## Pt₈Sn (I4/mmm)
DFT (r2SCAN) results
formation enthalpy: -0.17 eV per atom

## VMo₃B₄ (Pm)
DFT (PBEsol) results
formation enthalpy: -0.63 eV per atom

## RhAg₈ (I4/mmm)
DFT-LDA results
remark: doubtful: it includes the strain energy of another functional's geometry
formation enthalpy: 0.12 eV per atom

## In₂PAs (Pca2₁)
PET-OMAD-S (machine-learned potential) results
formation enthalpy: -0.10 eV per atom

## LaAgO (P4/nmm)
MACE-MPA-0 (machine-learned potential) results
formation enthalpy: -2.10 eV per atom

## In2SeS (P63mc), sheet, 1 layer
MS-B86bl results
remark: doubtful: it includes the strain energy of another functional's geometry
formation enthalpy: -0.50 eV per atom

## In4Se3S (Pm)
r2SCAN+rVV10 results
remark: doubtful: it includes the strain energy of another functional's geometry
formation enthalpy: -0.67 eV per atom

## Cd₄Te₂SSe (Cm)
DFT (PBEsol) results
formation enthalpy: -0.45 eV per atom

## YRh₂Zn₂ (P4/mbm)
r2SCAN+D3(BJ)-ATM results
formation enthalpy: -0.58 eV per atom

## SrCaScAgTe₄ (P2/m)
TPSS results
formation enthalpy: -1.22 eV per atom

## MoFe₂Pt₃ (P4/mmm)
DFT (PBEsol) results
formation enthalpy: -0.24 eV per atom

## BiInTeS2 (Pm)
DFT-LDA results
formation enthalpy: -0.39 eV per atom

## Nb₅VW₄ (P4/mmm)
MACE-MPA-0 (machine-learned potential) results
formation enthalpy: -0.02 eV per atom

## LuCoH₃ (Cmcm)
r2SCAN+rVV10 results
formation enthalpy: -0.53 eV per atom

## PtSTe (Cm)
DFT-LDA results
remark: doubtful: it includes the strain energy of another functional's geometry
formation enthalpy: -0.40 eV per atom

## PtTeCl2 (P-1), sheet, 1 layer
rev-vdW-DF2 results
remark: doubtful: it includes the strain energy of another functional's geometry
formation enthalpy: -0.45 eV per atom

## Zn₄RuO₆ (R-3c)
optB88-vdW results
remark: doubtful: it includes the strain energy of another functional's geometry
formation enthalpy: -1.31 eV per atom

## Hf₃Ta₂Se₁₀ (C2/m), 2D sheet, thickness 1 layer
r2SCAN+D3(BJ) results
formation enthalpy: -1.18 eV per atom

## Cu₄Sn₃Bi (Pmm2)
SevenNet-l3i5 (machine-learned potential) results
formation enthalpy: 0.02 eV per atom

## Ba2PdO3 (Immm)
DFT (r2SCAN) results
formation enthalpy: -2.24 eV per atom

## SrScAgTe₃ (P2₁/m)
DFT (r2SCAN) results
formation enthalpy: -1.32 eV per atom

## ScZr8 (P6/mmm)
DFT (PBEsol) results
formation enthalpy: -0.03 eV per atom

## AgIn₄Bi (Pm)
OFR2 results
formation enthalpy: 0.03 eV per atom

## Ca₃MgC₆ (Pm)
PET-MAD-S 1.6 (machine-learned potential) results
formation enthalpy: -0.21 eV per atom

## CsPdCl3 (Ibam)
WC results
remark: doubtful: it includes the strain energy of another functional's geometry
formation enthalpy: -1.15 eV per atom

## GaAl4P2As3 (R3m)
DFT (PBEsol) results
formation enthalpy: -0.45 eV per atom

## KMo₃Te₃ (P6₃/m)
DFT (r2SCAN) results
formation enthalpy: -0.59 eV per atom

## SrCuGe (P2₁3)
mBEEF results
remark: doubtful: it includes the strain energy of another functional's geometry
formation enthalpy: -0.41 eV per atom

## HfCo₆Zn₅ (Cmmm)
BEEF-vdW results
remark: doubtful: it includes the strain energy of another functional's geometry
formation enthalpy: -0.04 eV per atom

## Ti₂NbIn (Fm-3m)
DFT-LDA results
remark: doubtful: it includes the strain energy of another functional's geometry
formation enthalpy: -0.13 eV per atom

## Rb₂Te₅ (C2/m)
DFT (r2SCAN) results
formation enthalpy: -0.65 eV per atom

## Zr2CrZn (P4/mmm)
BEEF-vdW results
remark: doubtful: it includes the strain energy of another functional's geometry
formation enthalpy: -0.05 eV per atom